Task: estimate the r2SCAN result for Hf2Ir5Ge [Pbam].
Answer: ε2 at 0.5 eV excluding the intraband (Drude) term 29, ε2 at 0.75 eV excluding the intraband (Drude) term 25, ε2 at 1 eV excluding the intraband (Drude) term 25, ε2 at 1.25 eV excluding the intraband (Drude) term 28, ε2 at 1.5 eV excluding the intraband (Drude) term 29 and ε2 at 2 eV excluding the intraband (Drude) term 23

Q: What does r2SCAN give for Pd2InBi [P4/mmm]?
A: The ε2 at 0.5 eV excluding the intraband (Drude) term is 36, the ε2 at 0.75 eV excluding the intraband (Drude) term is 29, the ε2 at 1 eV excluding the intraband (Drude) term is 19, the ε2 at 1.25 eV excluding the intraband (Drude) term is 23, the ε2 at 1.5 eV excluding the intraband (Drude) term is 25 and the ε2 at 2 eV excluding the intraband (Drude) term is 26.

Q: What does r2SCAN give for Y4Ni2Pd [I-42d]?
A: The ε2 at 0.5 eV excluding the intraband (Drude) term is 86, the ε2 at 0.75 eV excluding the intraband (Drude) term is 49, the ε2 at 1 eV excluding the intraband (Drude) term is 33, the ε2 at 1.25 eV excluding the intraband (Drude) term is 29, the ε2 at 1.5 eV excluding the intraband (Drude) term is 27 and the ε2 at 2 eV excluding the intraband (Drude) term is 18.

Task: estimate the r2SCAN result for FeCoRh6 intermetallic [P4/mmm].
Answer: ε2 at 0.5 eV excluding the intraband (Drude) term 122, ε2 at 0.75 eV excluding the intraband (Drude) term 94, ε2 at 1 eV excluding the intraband (Drude) term 90, ε2 at 1.25 eV excluding the intraband (Drude) term 56, ε2 at 1.5 eV excluding the intraband (Drude) term 48 and ε2 at 2 eV excluding the intraband (Drude) term 34

Task: estimate the r2SCAN result for Ta6Mn5Ru [Immm].
Answer: ε2 at 0.5 eV excluding the intraband (Drude) term 4.0, ε2 at 0.75 eV excluding the intraband (Drude) term 8.4, ε2 at 1 eV excluding the intraband (Drude) term 13, ε2 at 1.25 eV excluding the intraband (Drude) term 17, ε2 at 1.5 eV excluding the intraband (Drude) term 23 and ε2 at 2 eV excluding the intraband (Drude) term 34

Q: What does r2SCAN give for SrNiRhP2 (strontium nickel rhodium phosphide) [I-4m2]?
A: The ε2 at 0.5 eV excluding the intraband (Drude) term is 50, the ε2 at 0.75 eV excluding the intraband (Drude) term is 31, the ε2 at 1 eV excluding the intraband (Drude) term is 23, the ε2 at 1.25 eV excluding the intraband (Drude) term is 15, the ε2 at 1.5 eV excluding the intraband (Drude) term is 9.5 and the ε2 at 2 eV excluding the intraband (Drude) term is 6.2.

Q: What does r2SCAN give for CaLaSn6 intermetallic [P4/mmm]?
A: The ε2 at 3 eV excluding the intraband (Drude) term is 9.9 and the ε2 at 5 eV excluding the intraband (Drude) term is 5.7.

Task: estimate the r2SCAN result for V3Mn4Fe intermetallic [P4/mmm].
Answer: ε2 at 0.5 eV excluding the intraband (Drude) term 67, ε2 at 0.75 eV excluding the intraband (Drude) term 46, ε2 at 1 eV excluding the intraband (Drude) term 35, ε2 at 1.25 eV excluding the intraband (Drude) term 22, ε2 at 1.5 eV excluding the intraband (Drude) term 21 and ε2 at 2 eV excluding the intraband (Drude) term 17

Task: estimate the r2SCAN result for KSn2 intermetallic [P63/mmc].
Answer: ε2 at 3 eV excluding the intraband (Drude) term 6.4 and ε2 at 5 eV excluding the intraband (Drude) term 3.9

Task: estimate the r2SCAN result for ScMgCo4 intermetallic [F-43m].
Answer: ε2 at 0.5 eV excluding the intraband (Drude) term 52, ε2 at 0.75 eV excluding the intraband (Drude) term 69, ε2 at 1 eV excluding the intraband (Drude) term 57, ε2 at 1.25 eV excluding the intraband (Drude) term 41, ε2 at 1.5 eV excluding the intraband (Drude) term 27 and ε2 at 2 eV excluding the intraband (Drude) term 18

Q: What does r2SCAN give for ZrCu2Ga2 intermetallic [I4/mmm]?
A: The ε2 at 0.5 eV excluding the intraband (Drude) term is 54, the ε2 at 0.75 eV excluding the intraband (Drude) term is 31, the ε2 at 1 eV excluding the intraband (Drude) term is 24, the ε2 at 1.25 eV excluding the intraband (Drude) term is 16, the ε2 at 1.5 eV excluding the intraband (Drude) term is 14 and the ε2 at 2 eV excluding the intraband (Drude) term is 14.

Task: estimate the r2SCAN result for Co2NiRh intermetallic [I4/mmm].
Answer: ε2 at 0.5 eV excluding the intraband (Drude) term 77, ε2 at 0.75 eV excluding the intraband (Drude) term 56, ε2 at 1 eV excluding the intraband (Drude) term 50, ε2 at 1.25 eV excluding the intraband (Drude) term 37, ε2 at 1.5 eV excluding the intraband (Drude) term 32 and ε2 at 2 eV excluding the intraband (Drude) term 24

Q: What does r2SCAN give for Zr6In5Sn [Immm]?
A: The ε2 at 3 eV excluding the intraband (Drude) term is 16 and the ε2 at 5 eV excluding the intraband (Drude) term is 12.

Q: What does r2SCAN give for Sr3Sn2N2 (strontium tin nitride) [I4/mmm]?
A: The ε2 at 3 eV excluding the intraband (Drude) term is 8.5 and the ε2 at 5 eV excluding the intraband (Drude) term is 4.2.

Q: What does r2SCAN give for Rh10BP4 [R-3m]?
A: The ε2 at 0.5 eV excluding the intraband (Drude) term is 91, the ε2 at 0.75 eV excluding the intraband (Drude) term is 48, the ε2 at 1 eV excluding the intraband (Drude) term is 30, the ε2 at 1.25 eV excluding the intraband (Drude) term is 19, the ε2 at 1.5 eV excluding the intraband (Drude) term is 13 and the ε2 at 2 eV excluding the intraband (Drude) term is 12.

Task: estimate the r2SCAN result for CaAg2Ga6 intermetallic [Immm].
Answer: ε2 at 0.5 eV excluding the intraband (Drude) term 50, ε2 at 0.75 eV excluding the intraband (Drude) term 38, ε2 at 1 eV excluding the intraband (Drude) term 30, ε2 at 1.25 eV excluding the intraband (Drude) term 23, ε2 at 1.5 eV excluding the intraband (Drude) term 29 and ε2 at 2 eV excluding the intraband (Drude) term 30

Task: estimate the r2SCAN result for Sc2InAl2 [Cmmm].
Answer: ε2 at 0.5 eV excluding the intraband (Drude) term 39, ε2 at 0.75 eV excluding the intraband (Drude) term 25, ε2 at 1 eV excluding the intraband (Drude) term 23, ε2 at 1.25 eV excluding the intraband (Drude) term 24, ε2 at 1.5 eV excluding the intraband (Drude) term 24 and ε2 at 2 eV excluding the intraband (Drude) term 21

Q: What does r2SCAN give for Y10Ge3Bi3 [P-62m]?
A: The ε2 at 0.5 eV excluding the intraband (Drude) term is 33, the ε2 at 0.75 eV excluding the intraband (Drude) term is 22, the ε2 at 1 eV excluding the intraband (Drude) term is 14, the ε2 at 1.25 eV excluding the intraband (Drude) term is 10, the ε2 at 1.5 eV excluding the intraband (Drude) term is 15 and the ε2 at 2 eV excluding the intraband (Drude) term is 17.

Q: What does r2SCAN give for Ta10Ga6N [P-31m]?
A: The ε2 at 0.5 eV excluding the intraband (Drude) term is 53, the ε2 at 0.75 eV excluding the intraband (Drude) term is 39, the ε2 at 1 eV excluding the intraband (Drude) term is 33, the ε2 at 1.25 eV excluding the intraband (Drude) term is 28, the ε2 at 1.5 eV excluding the intraband (Drude) term is 23 and the ε2 at 2 eV excluding the intraband (Drude) term is 25.

Task: estimate the r2SCAN result for HfTa3Co2 intermetallic [Fmm2].
Answer: ε2 at 0.5 eV excluding the intraband (Drude) term 126, ε2 at 0.75 eV excluding the intraband (Drude) term 70, ε2 at 1 eV excluding the intraband (Drude) term 46, ε2 at 1.25 eV excluding the intraband (Drude) term 42, ε2 at 1.5 eV excluding the intraband (Drude) term 38 and ε2 at 2 eV excluding the intraband (Drude) term 27

Task: estimate the r2SCAN result for CaMg2AgAu4 [R-3m].
Answer: ε2 at 3 eV excluding the intraband (Drude) term 5.5 and ε2 at 5 eV excluding the intraband (Drude) term 3.7

Q: What does r²SCAN+rVV10 give for AgSb4Se7 [P-3m1]?
A: The ε2 at 3 eV excluding the intraband (Drude) term is 30 and the ε2 at 5 eV excluding the intraband (Drude) term is 4.0.

Task: estimate the r2SCAN result for Y2Sc3S7 [C2/m].
Answer: ε2 at 0.5 eV excluding the intraband (Drude) term 1.8, ε2 at 0.75 eV excluding the intraband (Drude) term 2.5, ε2 at 1 eV excluding the intraband (Drude) term 4.4, ε2 at 1.25 eV excluding the intraband (Drude) term 4.5, ε2 at 1.5 eV excluding the intraband (Drude) term 3.1 and ε2 at 2 eV excluding the intraband (Drude) term 0.56

Task: estimate the r2SCAN result for Mg6Ir2Pt [P-3m1].
Answer: ε2 at 0.5 eV excluding the intraband (Drude) term 40, ε2 at 0.75 eV excluding the intraband (Drude) term 42, ε2 at 1 eV excluding the intraband (Drude) term 37, ε2 at 1.25 eV excluding the intraband (Drude) term 30, ε2 at 1.5 eV excluding the intraband (Drude) term 24 and ε2 at 2 eV excluding the intraband (Drude) term 16